First-principles data

Q: What does ωB97M-V/SMD//B3LYP-D4 give for the first transition state in the aqueous oxidation of the Si-H bond of Si(OSiH3)(SiH3)(OH)-H (a cluster model of silicon with oxygen) by peracetic acid (3 further explicit waters, etchant at 1 mol/L, multistep oxidation; at this point: Si-O forms and 2 H transfers)?
A: The Si-H Wiberg bond order (bond to the leaving group) is 0.83, the intrinsic atomic orbital charge on the central Si is 1.21 e, the intrinsic atomic orbital charge on the leaving H is -0.21 e and the Si-O Wiberg bond order (forming bond) is 0.39.

Task: estimate the ωB97M-V/SMD//B3LYP-D4 result for the first transition state in the aqueous cleavage of the Si-H bond of Si(SiH3)2(OH)-H (a cluster model of silicon) by water (3 further explicit waters, in pure water, associative path; at this point: Si-O forms and 2 H transfers).
Answer: Si-H Wiberg bond order (bond to the leaving group) 0.74, intrinsic atomic orbital charge on the central Si 0.80 e, intrinsic atomic orbital charge on the leaving H -0.29 e and Si-O Wiberg bond order (forming bond) 0.43

Q: What does ωB97M-V/SMD//B3LYP-D4 give for the second transition state in the aqueous cleavage of the Si-H bond of Si(OH)2F-H by F⁻ (3 further explicit waters, etchant at 1 mol/L, associative path; at this point: Si-H breaks)?
A: The Si-H Wiberg bond order (bond to the leaving group) is 0.15, the intrinsic atomic orbital charge on the central Si is 1.97 e and the intrinsic atomic orbital charge on the leaving H is -0.45 e.

Task: estimate the ωB97M-V/SMD//B3LYP-D4 result for the transition state in the aqueous oxidation of the Si-H bond of Si(SiH3)3-H (a cluster model of silicon) by H2O2 with HF (3 further explicit waters, etchant at 1 mol/L, its parts already together, one-step oxidation; at this point: Si-O forms, H-O forms, Si-H breaks, O-O breaks and 4 H transfers) (remark: probably too high, as this functional overestimates saddles with a long O-O bond).
Answer: Si-H Wiberg bond order (bond to the leaving group) 0.61, intrinsic atomic orbital charge on the central Si 0.04 e, intrinsic atomic orbital charge on the leaving H 0.02 e and Si-O Wiberg bond order (forming bond) 0.13

Q: What does ωB97M-V/SMD//B3LYP-D4 give for the first transition state in the aqueous cleavage of the Si-H bond of Si(OH)F2-H by water (3 further explicit waters, in pure water, associative path; at this point: Si-O forms)?
A: The Si-H Wiberg bond order (bond to the leaving group) is 0.84, the intrinsic atomic orbital charge on the central Si is 1.76 e, the intrinsic atomic orbital charge on the leaving H is -0.23 e and the Si-O Wiberg bond order (forming bond) is 0.22.

Q: What does ωB97M-V/SMD//B3LYP-D4 give for the intermediate in the aqueous oxidation of the Si-H bond of Si(SiH3)2F-H (a cluster model of silicon) by H2O2 (3 further explicit waters, etchant at 1 mol/L, multistep oxidation; at this point: adduct)?
A: The Si-H Wiberg bond order (bond to the leaving group) is 0.90, the intrinsic atomic orbital charge on the central Si is 0.77 e, the intrinsic atomic orbital charge on the leaving H is -0.17 e and the Si-O Wiberg bond order (new bond) is 0.41.

Q: What does ωB97M-V/SMD//B3LYP-D4 give for the transition state in the aqueous oxidation of the Si-H bond of SiH3-H by peracetic acid (3 further explicit waters, etchant at 1 mol/L, one-step oxidation; at this point: Si-O forms, H-O forms, Si-H breaks, O-O breaks and H transfer)?
A: The Si-H Wiberg bond order (bond to the leaving group) is 0.61, the intrinsic atomic orbital charge on the central Si is 0.77 e, the intrinsic atomic orbital charge on the leaving H is -0.20 e and the Si-O Wiberg bond order (forming bond) is 0.52.

Task: estimate the ωB97M-V/SMD//B3LYP-D4 result for the intermediate in the aqueous oxidation of the Si-H bond of Si(SiH3)(SnH3)(OH)-H (a cluster model of SiGeSn) by peracetic acid (3 further explicit waters, etchant at 1 mol/L, multistep oxidation; at this point: adduct).
Answer: Si-H Wiberg bond order (bond to the leaving group) 0.86, intrinsic atomic orbital charge on the central Si 0.93 e and intrinsic atomic orbital charge on the leaving H -0.18 e

Q: What does ωB97M-V/SMD//B3LYP-D4 give for the first transition state in the aqueous cleavage of the Si-H bond of Si(OSiH3)3-H (a cluster model of silicon's native oxide) by water (helped by HF) (3 further explicit waters, etchant at 1 mol/L, associative path; at this point: Si-O forms and 2 H transfers)?
A: The Si-H Wiberg bond order (bond to the leaving group) is 0.82, the intrinsic atomic orbital charge on the central Si is 1.60 e, the intrinsic atomic orbital charge on the leaving H is -0.23 e and the Si-O Wiberg bond order (forming bond) is 0.43.

Task: estimate the ωB97M-V/SMD//B3LYP-D4 result for the first transition state in the aqueous cleavage of the Si-H bond of SiH-H on an edge of a ten-atom cage cut from silicon and capped with H, as on a (100) face (a cluster model of silicon) by F⁻ (3 further explicit waters, etchant at 1 mol/L, associative path; at this point: Si-F forms).
Answer: Si-H Wiberg bond order (bond to the leaving group) 0.93, intrinsic atomic orbital charge on the central Si 0.42 e, intrinsic atomic orbital charge on the leaving H -0.13 e and Si-F Wiberg bond order (forming bond) 0.16

Q: What does ωB97M-V/SMD//B3LYP-D4 give for the second transition state in the aqueous oxidation of the Si-H bond of Si(OSiH3)3-H (a cluster model of silicon's native oxide) by H2O2 with F⁻ (3 further explicit waters, etchant at 1 mol/L, its parts already together, multistep oxidation; at this point: H-O forms, Si-H breaks, O-O breaks and 2 H transfers) (remark: probably too high, as this functional overestimates saddles with a long O-O bond)?
A: The Si-H Wiberg bond order (bond to the leaving group) is 0.49, the intrinsic atomic orbital charge on the central Si is 1.71 e and the intrinsic atomic orbital charge on the leaving H is -0.16 e.

Task: estimate the ωB97M-V/SMD//B3LYP-D4 result for the first transition state in the aqueous cleavage of the Si-H bond of Si(OSiH3)3-H (a cluster model of silicon's native oxide) by HF with HCl (3 further explicit waters, etchant at 1 mol/L, its parts already together, associative path; at this point: Si-F forms and 3 H transfers).
Answer: Si-H Wiberg bond order (bond to the leaving group) 0.84, intrinsic atomic orbital charge on the central Si 1.65 e, intrinsic atomic orbital charge on the leaving H -0.20 e and Si-F Wiberg bond order (forming bond) 0.20

Task: estimate the ωB97M-V/SMD//B3LYP-D4 result for the intermediate in the aqueous cleavage of the Si-H bond of Si(SiH3)2(OH)-H (a cluster model of silicon) by HF (3 further explicit waters, etchant at 1 mol/L, associative path; at this point: adduct).
Answer: Si-H Wiberg bond order (bond to the leaving group) 0.90, intrinsic atomic orbital charge on the central Si 0.73 e, intrinsic atomic orbital charge on the leaving H -0.17 e and Si-F Wiberg bond order (new bond) 0.31

Task: estimate the ωB97M-V/SMD//B3LYP-D4 result for the first intermediate in the aqueous cleavage of the Si-H bond of Si(SiH3)(CH3)(OH)-H (a cluster model of silicon with carbon) by F⁻ (3 further explicit waters, etchant at 1 mol/L, associative path; at this point: adduct).
Answer: Si-H Wiberg bond order (bond to the leaving group) 0.89, intrinsic atomic orbital charge on the central Si 1.10 e, intrinsic atomic orbital charge on the leaving H -0.20 e and Si-F Wiberg bond order (new bond) 0.33

Task: estimate the ωB97M-V/SMD//B3LYP-D4 result for the first intermediate in the aqueous cleavage of the Si-H bond of Si(GeH3)3-H (a cluster model of SiGe) by OH⁻ (3 further explicit waters, etchant at 1 mol/L, associative path; at this point: adduct).
Answer: Si-H Wiberg bond order (bond to the leaving group) 0.89, intrinsic atomic orbital charge on the central Si 0.54 e, intrinsic atomic orbital charge on the leaving H -0.16 e and Si-O Wiberg bond order (new bond) 0.45